* Ge2SiN4 [I-42d], +1% uniaxial strain along [001]: HSE06 calculated E_g^dir 4.442 eV, median photon energy hν for optical transitions 10.72 eV, total energy per atom referenced to zero strain 0.708 meV atom⁻¹, uniaxial normal stress (compression negative) 2.169 GPa
* rhombohedral BaGeS2O8 [R-3m]: r2SCAN0 calculated E_g^dir 6.455 eV
* rhombohedral ScAl2CNO [R-3m]: mTASK calculated E_g^dir 1.459 eV
* monoclinic C4H7BrINS2 [Cc], 3 GPa: LDA calculated E_g^dir 2.239 eV
* tetragonal Ga2S2Te [I41md]: DSH calculated E_g^dir 3.622 eV
* orthorhombic CdZn4S2Se3 [Imm2]: DD-RSH-CAM calculated E_g^dir 2.908 eV
* orthorhombic hafnia (HfO2) [Pca21]: optB88-vdW calculated E_g^dir 4.619 eV [measured: HfO2 (phase not stated): smallest direct gap = 5.9 eV]
* SnHg4SeTe4 [Imm2]: HSE06 calculated E_g^dir 1.135 eV, harmonic average of the effective mass of holes over crystal directions 1.481 m_e